DFT results

crystal, theory, remark, barrier to pass through the sheet from its deepest site [eV]
one Ti atom on free-standing monolayer GaSe with one Se vacancy in the upper face, rev-vdW-DF2 on r2SCAN+rVV10 geometries, not checked against measurements; may not be converged; leaving the opening costs more; a lower state that displaces an atom of the sheet isn't counted, 1.89
single Mo atom on free-standing monolayer 1H-TaS2 with one S of the top layer substituted by O, r2SCAN+rVV10 on rev-vdW-DF2 geometries, "not checked against measurements; noisy, as this method makes the sheet falsely magnetic", 3.05
single Au atom on suspended 1H-MoS2 monolayer with a 21.8° 5-7 tilt grain boundary having S-S bonds, rev-vdW-DF2 on r2SCAN+rVV10 geometries, not checked against measurements, 1.21
one Hf atom on defect-free freestanding single-layer 1H-MoTe2, r2SCAN+rVV10, not checked against measurements; the top is a crossing of two electronic states; assumes that the spin changes freely, 4.13
Sc adatom on free-standing tetravacancy graphene (missing one C and its 3 nearest neighbours), HSE06+rVV10 on r2SCAN+rVV10 geometries, not checked against measurements; leaving the opening costs more, 1.08
Ti adatom on a free-standing 1H-MoS2 monolayer with a nearest-neighbour S divacancy in the top layer, RPBE on r2SCAN+rVV10 geometries, not checked against measurements, 3.30
Pd single atom on defective free-standing 1H-MoS2 monolayer with one missing Mo atom, HSE06+rVV10 on r2SCAN+rVV10 geometries, not checked against measurements; leaving the opening costs more, 0.69
one Hf atom on free-standing graphene with a divacancy whose 4 rim atoms are replaced by N and O in turn, HSE06+rVV10 on r2SCAN+rVV10 geometries, not checked against measurements; leaving the opening costs more, 2.93
one Mn atom on free-standing monolayer 1H-WSe2 with one W vacancy, rev-vdW-DF2 on r2SCAN+rVV10 geometries, not checked against measurements; leaving the opening costs more, 0.22
"one Mo atom on suspended single-layer 1T-PtS2 with a closest-spaced pair of V_S, one per face", rev-vdW-DF2 on r2SCAN+rVV10 geometries, not checked against measurements; the empty opening is metastable; assumes that the spin changes freely; leaving the opening costs more; a lower state that displaces an atom of the sheet isn't counted, 1.01
"one Pd atom on suspended single-layer 1T-TiS2 with a closest-spaced pair of V_S, one per face", r2SCAN+rVV10, not checked against measurements; the empty opening is metastable; assumes that the spin changes freely, 0.58
one V atom on defect-free freestanding single-layer 1H-MoSe2, HSE06+rVV10 on r2SCAN+rVV10 geometries, not checked against measurements; the top is a crossing of two electronic states; assumes that the spin changes freely, 1.64
W single atom on defective free-standing 1H-MoTe2 monolayer with one missing Mo atom, rev-vdW-DF2 on r2SCAN+rVV10 geometries, not checked against measurements; leaving the opening costs more, 7.80
lone hafnium atom on a free-standing one-layer GaS membrane with one missing S atom in the top face, HSE06+rVV10 on r2SCAN+rVV10 geometries, not checked against measurements; assumes that the spin changes freely; leaving the opening costs more, 3.99
one Mo atom on defect-free freestanding single-layer 1H-MoS2, RPBE on r2SCAN+rVV10 geometries, not checked against measurements; the saddle is unconfirmed; assumes that the spin changes freely; a lower state that displaces an atom of the sheet isn't counted, 2.82
one Si atom on free-standing graphene with a divacancy, HSE06-D3(BJ) on r2SCAN+rVV10 geometries, "r2SCAN+rVV10 missed the one such barrier measured; only between two bound sites, not for getting free; partly strain, at r2SCAN+rVV10's lattice constant", 5.95
one Ir atom on defect-free freestanding single-layer 1H-MoTe2, rev-vdW-DF2 on r2SCAN+rVV10 geometries, not checked against measurements, 2.13
single Fe atom on suspended 1H-MoS2 monolayer with a 21.8° 5-7 tilt grain boundary having S-S bonds, HSE06+rVV10 on r2SCAN+rVV10 geometries, not checked against measurements; leaving the opening costs more, 0.93
V single atom on defective free-standing 1H-WS2 monolayer with one missing W atom, rev-vdW-DF2 on r2SCAN+rVV10 geometries, not checked against measurements; leaving the opening costs more, 6.22
"isolated Mo atom on defective free-standing ML 1H-NbS2 (one V_S, upper S sublayer)", r2SCAN+rVV10 on rev-vdW-DF2 geometries, "not checked against measurements; noisy, as this method makes the sheet falsely magnetic", 2.10
single Rh atom on free-standing monolayer 1H-MoTe2 with one Te of the top layer substituted by O, r2SCAN+rVV10, not checked against measurements, 1.20
one W atom on a substrate-free 1T-TiS2 single layer with an isolated S vacancy in the upper atomic plane of S, RPBE on r2SCAN+rVV10 geometries, "not checked against measurements; a lower path may be missing; the highest hop lies on one face, not in the crossing", 2.48
Li single atom on defective free-standing 1H-MoS2 monolayer with one missing Mo atom, RPBE on r2SCAN+rVV10 geometries, not checked against measurements; leaving the opening costs more, 0.67
"one tantalum atom on an unsupported, defect-free hexagonal bilayer of SiO2", rev-vdW-DF2 on r2SCAN+rVV10 geometries, not checked against measurements; a lower path may be missing; assumes that the spin changes freely, 2.83